## corundum (Al₂O₃), Ga substituting for Al next to a H interstitial defect, net magnetization 0 μB (q = -1), 1 μB (q = -2)
HSE06 results
remark: such values missed their lab check
E_rel (q = -1, from the q = -2 geometry): 1.70 eV
electron–phonon coupling strength (Huang–Rhys factor) in charge state -1, from the geometry of charge state -2: 29
effective phonon energy at charge -1, -1/-2 configuration coordinate: 51 meV
effective phonon energy at charge -2, -1/-2 configuration coordinate: 47 meV
FWHM at 0 K of the luminescence from hole capture by a centre of charge -2: 0.73 eV

## H-terminated Si(111) (one H per surface Si atom), ordered monolayer of the alkene C13H27N (Si-H* + R-CH=CH2 → Si-CH2CH2R*, R = 11-aminoundecyl), 3.91 molecules/nm², 2 per cell
BEEF-vdW on rev-vdW-DF2 geometries results
remark: not checked against measurements
average reaction energy per adsorbate (uncoated surface and gas as reference, negative = favourable): -1.77 eV

## hydroxylated α-cristobalite SiO₂(101) (single silanols, 4.9 OH/nm²), reaction O-SiCl3* + H2 → O-SiHCl2* + HCl (co-reactant's ligand exchange; following O-H* + SiCl4 → O-SiCl3* + HCl; the grafted Si is bonded to one O of the surface), slab area 1.63 nm² per cell
transition-state theory on rev-vdW-DF2//r2SCAN+rVV10 results
remark: r2SCAN+rVV10 missed its lab check on barriers
log10 of the reaction rate per free site (s⁻¹) from the gas phase at 1 Torr and 100 °C: -25.0
log10 of the reaction rate per free site (s⁻¹) from the gas phase at 1 Torr and 200 °C: -18.8
log10 of the reaction rate per free site (s⁻¹) from the gas phase at 1 Torr and 300 °C: -14.8
log10 of the reaction rate per free site (s⁻¹) from the gas phase at 1 Torr and 400 °C: -12.0

## a-In-Zn-O (cation ratio In:Zn = 1:3), O atom (bonded to 2 In and 2 Zn; 3.18 Å from the defect) at two interstitial H from a split H2 (charge 0; as one H on metal and a hydroxyl; the metals nearest to either H are Zn at 1.6 Å, Zn at 2.3 Å, Zn at 2.4 Å, Zn at 2.4 Å and Zn at 2.6 Å)
r2SCAN results
remark: such values missed their lab check; a learned potential made the glass
C_Q (e²qQ/h) of ¹⁷O: -2.18 MHz
ηQ: 0.62

## monoclinic HfO₂ in P2₁/c, C substituting for O next to Si substituting for Hf, oxygen site having 4 hafnium neighbours, mean distance 2.20 Å, excess of spin-up over spin-down worth 0 μB at charge 0 and 1 μB at charge -1
DD-r2SCAN results
remark: it has rearranged away from the named sites; one charge is never the lowest (negative U); a lower electronic state was found; one vibration describes it poorly; the carrier changes its orbital on the way; from an extrapolated curve; such barriers missed their lab check, and real ones can be far lower
classical electron trapping barrier from configuration-coordinate potential energy curves, defect charge 0 before capture: 0.00 eV

## an N vacancy near the interface of Si3N4 on Si(111), 2.4 Å into the amorphous Si3N4 from interface 1, at a site bonded to 3 Si
HISS results
remark: one site in one model; shallow levels aren't counted
most stable charge state over the full Si bandgap: 1 e

## diamond-cubic Ge in Fd3̄m, substitutional As impurity next to the vacancy, at the measured lattice, charge -2, spin 1/2, about Cs symmetry, nucleus: Ge with 4 Ge at 2.45 to 2.49 Å, 4.32 Å from the atom with the most spin, mean of 2 alike
PBEsol on HSE06 geometries results
remark: probably depends on the cell's size; sensitive to the k-mesh
N↑ − N↓ in the atom's Voronoi cell: 0.030 electrons

## cubic O₃Y₂, Al substituting for Y next to an O vacancy, energetically preferred configuration in each charge state
HSE06 results
remark: not checked against measurements
min eig(Pij), elastic dipole tensor, q = +2, EF − E_VBM = 0 (positive for expansion): -17.9 eV
middle principal elastic dipole moment at charge +2, Fermi level at VBM (sign convention: positive expands the crystal): -8.0 eV
most positive principal value of the elastic dipole tensor for charge state +2, Fermi level pinned at the VBM (positive for an expansive defect): -7.4 eV